Calculated properties

uncovered (111) face of copper, Cl atom (bonded to 3 Cu of the surface; one of 3 alike) of reacted BiCl3 (split into Bi (on Cu) and 3 × Cl (on Cu)), 1.14 nm⁻² coverage by RPBE ΔSCF on r²SCAN+rVV10 geometries (remark: not checked against measurements; other products may be lower) -> core-level Cl 2p3/2 binding-energy shift (relative to Cl bonded to Bi in gaseous BiCl3, after adding the adsorbate-free surface's work function) -2.30 eV
amorphous indium-zinc oxide (1:1 In:Zn), In atom (bonded to 4 O; 2.97 Å from the defect) at an O vacancy holding one H (charge +1; as H on metal; the missing O was bonded to 2 In and 2 Zn; nearest metals Zn at 1.9 Å, In at 2.1 Å, Zn at 2.6 Å, In at 3.0 Å and In at 3.6 Å) by HSE06 on r²SCAN geometries (remark: such values missed their lab check, which had only other elements; a learned potential made the glass) -> quadrupole coupling C_Q of ¹¹⁵In -360 MHz